When orthorhombic ordered Hf$_{0.5}$Zr$_{0.5}$O$_2$ in Pban is calculated with HSE06, the net magnetization is 0.00 μB per atom.
When monoclinic In$_{24}$Ba$_4$Ra$_{24}$OSe$_{19}$ in Cm is calculated with r²SCAN+rVV10, the net magnetization is 0.00 μB per atom.
We ran r2SCAN on RuP in Pnma and found that its net magnetization is 0.00 μB per atom.
When tetragonal SrLi$_8$ in I4/mmm is calculated with r2SCAN, the net magnetization is 0.00 μB per atom.